First-principles data

Task: estimate the LDA result for Ba2MgCd3Sb4 (C222) (remark: doubtful: it includes the strain energy of another functional's geometry).
Answer: enthalpy of mixing ΔH_mix from the I4/mmm end members BaMg2Sb2 and BaCd2Sb2 -7.518 meV atom⁻¹